Computed values

Formula & Symmetry & Case & experiment & Method & Remark & Result \\
\hline
CH$_{2}$ on CH$_{3}$-precovered Rh(111) (6.0 CH$_{3}$/nm²) & - & 1.01 nm² cell & - & rev-vdW-DF2 & the search may have missed a lower arrangement of the layer & net Bader charge of the adsorbate -0.29 e; change in work function due to adsorption 0.06 eV; highest harmonic wavenumber of the adsorbate 2923 1/cm \\
a-SiO$_{2}$ (4.1 OH/nm²) & - & band of the bend of CH bonded to two C and Hf (mixed with the C-C stretch of CH bonded to two C and Hf; the 4th highest in wavenumber of 6 such; 2 modes per cell) at the reacting site after the step O-H* + O-Hf(C5H5)(NMe2)2* → (O)2Hf(C5H5)(NMe2)* + HNMe2 (earlier: HfCp(NMe2)3 binds at O-H and loses NMe2 as HNMe2), 1.5 nm² cell & - & r²SCAN+rVV10 & such values missed their lab check in r2SCAN+rVV10; one small patch, and a learned potential made the glass; the product may have lower forms & harmonic band position averaged over modes with intensities as weights 1035 1/cm; vibrational wavenumber in the harmonic approximation with hydrogen exchanged for deuterium 787 1/cm \\
Mo(110) with half a monolayer of O adsorbed at three-fold hollows in a (2×1) pattern & - & N atom (in C9H17HfN2; bonded to 2 C and Hf, and to Mo of the surface) of reacted HfCp(NMe2)3 (split into C9H17HfN2 (on Mo and O) and C2H6N (on Mo)), coverage 0.89 per nm² & - & r²SCAN ΔSCF on r²SCAN+rVV10 geometries & not checked against measurements; other products may be lower & N 1s core-level shift (CLS) referenced to N with 2 C and one Hf as bonded neighbors in the free CpHf(NMe2)3 molecule, corrected by adding the work function of the adsorbate-free surface 0.32 eV; initial-state part of the N 1s shift (relative to N bonded to 2 C and Hf in gaseous HfCp(NMe2)3, after adding the adsorbate-free surface's work function) 2.45 eV; final-state (screening) part of the N 1s shift (relative to N bonded to 2 C and Hf in gaseous HfCp(NMe2)3, after adding the adsorbate-free surface's work function) -2.13 eV \\
N2H4 adsorbed on bare amorphous InGaZnO4 & - & coverage 0.86 per nm², intact & - & HSE06-D3//r²SCAN+rVV10 & not checked against measurements; one small patch, and a learned potential made the glass & electronic adsorption energy ΔE$_{ads}$, exothermic negative -2.07 eV \\
CoSi2 & Fm-3m & (311) surface, outer planes as cut: Co/Si/Si/Co at depths of 0.0/0.4/1.2/1.6 Å & CoSi2 (Fm-3m): work function 4.55 eV (polycrystal) & optB88-vdW//rev-vdW-DF2 & not checked against measurements & work function 4.38 eV \\
baddeleyite-type HfO$_{2}$ & - & nearest-neighbor Zr$_{\mathrm{Hf}}$–V$_{\mathrm{O}}$ pair, on the O site with 3 Hf neighbours at a mean 2.08 Å, net spin 1 μB at charge +1 and 0 μB at charge 0, in a metastable form at charge 0 & - & DFT-HSE06 & such barriers missed their lab check, and real ones can be far lower & classical activation energy for electron capture at charge +1, from the CC diagram 0.13 eV; nonradiative electron capture barrier in the Marcus approximation, charge state +1 before capture 0.09 eV \\
an isolated pair of neutral Be and Fe atoms & - & lowest electronic state found, spin-unrestricted & - & scalar-relativistic r²SCAN & - & net number of unpaired electrons at 0.8 Å 2; net number of unpaired electrons at 0.9 Å 2; net number of unpaired electrons at 1 Å 2; net number of unpaired electrons at 1.1 Å 2; net number of unpaired electrons at 1.2 Å 2; net number of unpaired electrons at 1.8 Å 4 \\
dissociation of adsorbed CH$_{3}$NC(CH$_{3}$)(O)NCH$_{3}$ into adsorbed N,N'-dimethylacetamidinate and O on Ru(0001) & - & Me-amd: N,N'-dimethylacetamidinate & - & rev-vdW-DF2 & - & C–O distance in the transition state, breaking bond 1.61 Å; abs(ν$_{imag}$) at the TS, rigid slab 201 1/cm; net Bader charge of the adsorbate at the transition state -1.08 e; ΔE$_{ZPE}$‡ for the forward reaction -0.03 eV \\
Si(111) with every atop Si site capped by one H atom & - & ordered monolayer of the alkyne C14H26 (Si-H* + R-C≡CH → Si-CH=CHR*, R = dodecyl), 3.13 molecules per nm², 2 per cell & - & r²SCAN+rVV10 on rev-vdW-DF2 geometries & this kind of calculation missed its lab check; such changes were mostly too negative & coating-induced vacuum level shift without band bending -0.88 eV \\
Ta(NMe2)5 adsorbed on amorphous Si3N4 with 4.3 NH2 and 4.3 NH per nm² & - & coverage 0.86 per nm², intact & - & ωB97M-V//r²SCAN+rVV10 & not checked against measurements; one small patch, and a learned potential made the glass; the surface is metastable, as it has a lower form & electronic adsorption energy ΔE$_{ads}$, exothermic negative -1.21 eV \\
α-Al2O3 & R-3c & Hf on Al's site next to interstitial H, charge -2, C1 symmetry, local vibrational mode: the highest of 3, an asymmetric Al-H-Hf stretch & - & RPBE at r²SCAN's lattice & - & ω$_{harm}$ 1815 1/cm \\
amorphous indium gallium zinc oxide with an atomic ratio of In:Ga:Zn = 5:1:3 & - & In atom (bonded to 5 O; to 6 O without the defect; 2.56 Å from the defect) at an O vacancy holding two H (charge +2; as one H on metal and a hydroxyl; the missing O was bonded to 3 In and 1 Zn; nearest metals In at 2.0 Å, In at 2.5 Å, In at 2.6 Å, Zn at 2.6 Å and In at 3.6 Å) & - & DFT-r2SCAN & not checked against measurements; a learned potential made the glass; without the cell's charged background, about 0.2 eV higher per unit of positive charge; with the core hole its sign may differ & initial-state indium 1s core-electron binding energy minus its mean value in the film without defects 0.33 eV; change in the atom's initial-state In 1s binding energy on introducing the defect 0.30 eV \\
an isolated pair of neutral Ga and Cd atoms & - & lowest electronic state found, the interaction energy over the bare nuclei's repulsion & - & scalar-relativistic r²SCAN & not checked against measurements & screening function at r = 0.7 Å 0.0225; screening function at r = 0.8 Å 0.0159; screening function at r = 0.9 Å 0.0113; screening function at r = 1 Å 0.00796; screening function at r = 1.1 Å 0.00548; screening function at r = 1.2 Å 0.00377 \\